Computed values

According to LAK, monoclinic Ta2WGeSi5 (C2) (remark: doubtful: it includes the strain energy of another functional's geometry) has a ΔHf of -0.21 eV atom⁻¹.
According to SevenNet-l3i5 (machine-learned potential), rhombohedral LaPdAu2 (R3m) has a ΔHf of -0.70 eV atom⁻¹.
In the lab, ZnTiO3 (R-3) shows a formation enthalpy of -2.681 eV/atom (298 K). At the RPA@r²SCAN level, LiNbO3-type zinc metatitanate shows a ΔHf of -2.60 eV atom⁻¹.
At the RPA@r²SCAN level, hexagonal boron monoselenide (P6_3/mmc) shows a ΔHf of 1.00 eV atom⁻¹.
At the HSE06 level, LaAu2AgGa2 (P-3m1) (remark: doubtful: it includes the strain energy of another functional's geometry) shows a ΔHf of -0.56 eV atom⁻¹.
At the SOGGA level, CaNiC (P42/mmc) shows a ΔHf of 0.09 eV atom⁻¹.
According to WC, cubic ScPdAs (F-43m) has a ΔHf of -1.07 eV atom⁻¹.
According to PBEsol, orthorhombic Ga3AlN2P2 (Amm2) has a ΔHf of -0.38 eV atom⁻¹.
According to HSE06, orthorhombic Pd3Pt5 (Amm2) has a ΔHf of 0.02 eV atom⁻¹.
According to LDA, monoclinic CdHgZn2TeSe3 (Cm) (remark: doubtful: it includes the strain energy of another functional's geometry) has a ΔHf of -0.41 eV atom⁻¹.
At the PBEsol level, trigonal SrGaSb (P3m1) shows a ΔHf of -0.64 eV atom⁻¹.
At the PBEsol level, orthorhombic WSbO4 (Pnc2) shows a ΔHf of -1.68 eV atom⁻¹.
According to GAM, tetragonal PbCdSe2 (P4/nmm) has a ΔHf of -0.37 eV atom⁻¹.
According to LDA, monoclinic Sc6AsPS4 (C2/m) (remark: doubtful: it includes the strain energy of another functional's geometry) has a ΔHf of -1.93 eV atom⁻¹.
According to PBEsol, WPd3In2 (P4/mmm) has a ΔHf of -0.23 eV atom⁻¹.
At the r²SCAN level, Ba2Sr2CuPdO4Se2 (I-4m2) shows a ΔHf of -1.99 eV atom⁻¹.
At the r²SCAN level, Pt3In2Te2 (R-3m) shows a ΔHf of -0.32 eV atom⁻¹.
According to r²SCAN, tetragonal Ti4ZrRh (P4/mmm) has a ΔHf of -0.29 eV atom⁻¹.
According to rev-vdW-DF2, orthorhombic TaNb3Ru2 (Amm2) (remark: doubtful: it includes the strain energy of another functional's geometry) has a ΔHf of -0.21 eV atom⁻¹.
At the HSE06 level, cubic Cs2OsZnC6N6 (Fm-3m) shows a ΔHf of -0.23 eV atom⁻¹.
According to BEEF-vdW, hexagonal Hf4CuC2S (P-6m2) has a ΔHf of -0.91 eV atom⁻¹.
According to MACE-MPA-0 (machine-learned potential), hexagonal Hf4SnC2Se (P-6m2) has a ΔHf of -1.00 eV atom⁻¹.
At the PBEsol level, cubic TaRuFe4 (F-43m) shows a ΔHf of -0.14 eV atom⁻¹.
According to MACE-MPA-0 (machine-learned potential), NiCu2Si (I4/mmm) has a ΔHf of -0.18 eV atom⁻¹.
According to MACE-MPA-0 (machine-learned potential), monoclinic La4Ti4SiGeO18 (Cm) has a ΔHf of -3.28 eV atom⁻¹.
At the LDA level, tetragonal LaGeAl3 (I4mm) shows a ΔHf of -0.41 eV atom⁻¹.
According to r²SCAN, rhombohedral Ti2Ru3Bi2 (R3m) has a ΔHf of -0.28 eV atom⁻¹.
At the PBEsol level, rhombohedral Y4Te3 (R-3m) shows a ΔHf of -1.15 eV atom⁻¹.
At the PBEsol level, rhombohedral ZnLaPtAu (R3m) shows a ΔHf of -0.75 eV atom⁻¹.
At the rSCAN level, GaB2NP2 (P3m1) shows a ΔHf of -0.53 eV atom⁻¹.
At the PET-MAD-S 1.6 (machine-learned potential) level, orthorhombic RuIr3 (Pmmm) shows a ΔHf of -0.02 eV atom⁻¹.
According to r²SCAN-L, AgAlCOCl4 (P-1) (remark: doubtful: it includes the strain energy of another functional's geometry) has a ΔHf of -1.17 eV atom⁻¹.